compound  case  method  remark  result
amorphous Ga-Zn oxide (Ga:Zn = 5:1)  O atom (bonded to 3 Ga at 1.87 to 1.94 Å), defect-free, quenched sample 8  HSE06 on r2SCAN geometries  such values missed their lab check; a learned potential made the glass  C_Q (e²qQ/h) of ¹⁷O 7.30 MHz
amorphous In-Ga-Zn-O (In:Ga:Zn = 2:3:1)  O atom (bonded to 4 In; to 3 In and 1 Ga without the defect; 2.98 Å from the defect) at an O vacancy with one H 6.0 Å away (charge -1; as H on metal; the missing O was bonded to 1 In and 2 Ga; the metals nearest to the vacant site are In at 2.0 Å, Zn at 2.3 Å, Ga at 2.5 Å, Ga at 3.0 Å and In at 3.1 Å)  LAK on r2SCAN geometries  such values missed their lab check; a learned potential made the glass; it may ionize in a larger cell; metals trap two of the electrons, and in HSE06 such forms are almost never as stable as charge +1  C_Q (e²qQ/h) of ¹⁷O 3.39 MHz
non-crystalline In-Ga oxide of metal composition In:Ga = 1:5  O atom (bonded to 1 In and 2 Ga; 3.58 Å from the defect) at interstitial H (charge -1; as H on metal; nearest metals Ga at 1.9 Å, In at 1.9 Å, Ga at 3.0 Å, Ga at 3.2 Å and Ga at 3.5 Å)  HSE06 on r2SCAN geometries  such values missed their lab check; a learned potential made the glass; usually not the lowest form at this charge  C_Q (e²qQ/h) of ¹⁷O 5.38 MHz
amorphous In-Ga-Zn-O (In:Ga:Zn = 3:2:1)  O atom (bonded to 2 In and 2 Ga; 2.49 Å from the defect) at an O vacancy holding one H (charge +1; as H on metal; the missing O was bonded to 1 In, 1 Ga and 1 Zn; nearest metals Ga at 1.8 Å, In at 2.1 Å, Zn at 2.3 Å, Ga at 3.1 Å and In at 3.7 Å)  DFT-r2SCAN  such values missed their lab check; a learned potential made the glass; the sign means little, as η is near 1  C_Q (e²qQ/h) of ¹⁷O -2.68 MHz; electric field gradient asymmetry parameter 0.99
a-InGaZnO4 (low density, 5.53 g/cc)  O atom (bonded to 1 In and 3 Zn; 2.91 Å from the defect) at an O vacancy holding one H (charge -1; as H on metal; the missing O was bonded to 1 Ga and 2 Zn; nearest metals Zn at 1.2 Å, Zn at 1.8 Å, Ga at 1.9 Å, Zn at 3.3 Å and Ga at 3.8 Å)  LAK on r2SCAN geometries  such values missed their lab check; a learned potential made the glass; it may ionize in a larger cell; metals trap two of the electrons, and in HSE06 such forms are almost never as stable as charge +1  C_Q (e²qQ/h) of ¹⁷O 1.59 MHz
amorphous In-Ga-Zn oxide (In:Ga:Zn = 10:1:1)  O atom (bonded to 3 In and 1 Zn; 3.56 Å from the defect) at an O vacancy with one H 2.6 Å away (charge -1; as H on metal; the missing O was bonded to 3 In; the metals nearest to the vacant site are In at 1.9 Å, In at 2.2 Å, In at 2.3 Å, In at 2.9 Å and Zn at 3.2 Å)  LAK on r2SCAN geometries  such values missed their lab check; a learned potential made the glass; it may ionize in a larger cell; metals trap two of the electrons, and in HSE06 such forms are almost never as stable as charge +1  C_Q (e²qQ/h) of ¹⁷O 3.34 MHz
non-crystalline In-Zn oxide of metal composition In:Zn = 1:5  O atom (bonded to 4 Zn; 3.03 Å from the defect) at an O vacancy with one H 3.5 Å away (charge -1; as H on metal; the missing O was bonded to 1 In and 3 Zn; the metals nearest to the vacant site are In at 1.6 Å, Zn at 1.9 Å, Zn at 2.6 Å, Zn at 2.6 Å and Zn at 3.0 Å)  DFT-r2SCAN  such values missed their lab check; a learned potential made the glass; metals trap two of the electrons, and in HSE06 such forms are almost never as stable as charge +1; includes a lasting rearrangement of the glass  C_Q (e²qQ/h) of ¹⁷O -2.53 MHz; electric field gradient asymmetry parameter 0.65
non-crystalline In-Zn oxide of metal composition In:Zn = 1:1  O atom (bonded to 1 In and 2 Zn; 2.76 Å from the defect) at interstitial H (charge -1; as H on metal; nearest metals In at 1.8 Å, In at 2.7 Å, Zn at 2.9 Å, In at 2.9 Å and Zn at 3.5 Å)  LAK on r2SCAN geometries  such values missed their lab check; a learned potential made the glass; the structure isn't a minimum in HSE06; usually not the lowest form at this charge  C_Q (e²qQ/h) of ¹⁷O 3.55 MHz
non-crystalline Ga-Zn oxide of metal composition Ga:Zn = 1:2  O atom (bonded to 1 Ga and 3 Zn; 2.84 Å from the defect) at an O vacancy with one H 2.4 Å away (charge -1; as H on metal; the missing O was bonded to 1 Ga and 3 Zn; the metals nearest to the vacant site are Zn at 1.6 Å, Ga at 1.8 Å, Zn at 2.0 Å, Zn at 2.5 Å and Zn at 3.5 Å)  DFT-r2SCAN  such values missed their lab check; a learned potential made the glass; metals trap two of the electrons, and in HSE06 such forms are almost never as stable as charge +1  C_Q (e²qQ/h) of ¹⁷O 3.41 MHz; electric field gradient asymmetry parameter 0.20
non-crystalline In-Zn oxide of metal composition In:Zn = 2:1  O atom (bonded to 1 In and 3 Zn; 2.74 Å from the defect) at an O vacancy holding one H (charge +1; as H on metal; the missing O was bonded to 1 In and 2 Zn; nearest metals Zn at 1.9 Å, In at 1.9 Å, Zn at 2.4 Å, In at 3.4 Å and In at 3.5 Å)  LAK on r2SCAN geometries  such values missed their lab check; a learned potential made the glass  C_Q (e²qQ/h) of ¹⁷O 3.72 MHz
amorphous In-Ga-Zn oxide (In:Ga:Zn = 3:1:1)  O atom (bonded to 3 In and 1 Zn; 3.37 Å from the defect) at interstitial H (charge +1; as a hydroxyl; nearest metals In at 2.5 Å, Ga at 2.6 Å, In at 2.7 Å, In at 2.7 Å and In at 2.7 Å)  LAK on r2SCAN geometries  such values missed their lab check; a learned potential made the glass  C_Q (e²qQ/h) of ¹⁷O -1.15 MHz
non-crystalline In-Ga oxide of metal composition In:Ga = 2:1  O atom (bonded to 4 In; 3.54 Å from the defect) at interstitial H (charge -1; as H on metal; nearest metals In at 1.8 Å, In at 2.0 Å, In at 2.1 Å, Ga at 3.2 Å and In at 3.5 Å)  DFT-r2SCAN  such values missed their lab check; a learned potential made the glass; usually not the lowest form at this charge  C_Q (e²qQ/h) of ¹⁷O 1.79 MHz; electric field gradient asymmetry parameter 0.53
amorphous In-Ga-Zn-O (In:Ga:Zn = 4:1:1)  O atom (bonded to 4 In; 3.87 Å from the defect) at interstitial H (charge -1; as a hydroxyl; nearest metals In at 2.6 Å, In at 2.7 Å, In at 2.7 Å, In at 2.7 Å and In at 2.7 Å)  LAK on r2SCAN geometries  such values missed their lab check; a learned potential made the glass; the structure isn't a minimum in HSE06; it may ionize in a larger cell; metals trap two of the electrons, and in HSE06 such forms are almost never as stable as charge +1  C_Q (e²qQ/h) of ¹⁷O -3.27 MHz
amorphous In-Ga-Zn-O (In:Ga:Zn = 1:2:1)  O atom (bonded to 1 In, 1 Ga and 1 Zn at 1.81 to 2.06 Å), defect-free, quenched sample 6  HSE06 on r2SCAN geometries  such values missed their lab check; a learned potential made the glass; the sign means little, as η is near 1  C_Q (e²qQ/h) of ¹⁷O -5.17 MHz
amorphous In-Zn oxide (In:Zn = 5:1)  O atom (neighbours Zn at 1.98 Å (which has 4 O), In at 2.22 Å (5 O), In at 2.27 Å (6 O), In at 2.29 Å (5 O); 2.83 Å from the defect) at interstitial H (charge -1; as H on metal; nearest metals In at 1.7 Å, In at 2.5 Å, In at 3.1 Å, In at 3.3 Å and In at 3.4 Å)  HSE06 on r2SCAN geometries  such values missed their lab check; a learned potential made the glass; usually not the lowest form at this charge; includes a lasting rearrangement of the glass  C_Q (e²qQ/h) of ¹⁷O 3.93 MHz; electric field gradient asymmetry parameter 0.35
amorphous In-Ga-Zn oxide (In:Ga:Zn = 2:1:2)  O atom (bonded to 3 In; 1.49 Å from the defect) at interstitial H (charge -1; as a hydroxyl; nearest metals In at 2.6 Å, In at 2.7 Å, Ga at 2.7 Å, In at 2.8 Å and In at 3.0 Å)  HSE06 on r2SCAN geometries  such values missed their lab check; a learned potential made the glass; it may ionize in a larger cell; metals trap two of the electrons, and in HSE06 such forms are almost never as stable as charge +1; includes a lasting rearrangement of the glass; the sign means little, as η is near 1  C_Q (e²qQ/h) of ¹⁷O -3.15 MHz